Simulation summary

compound, system, functional, q_max (stable charge states) [e], lowest stable charge state [e]
beta-Si3N4, germanium substitutional on silicon (GeSi), DD-RSH-CAM, 0.00, -2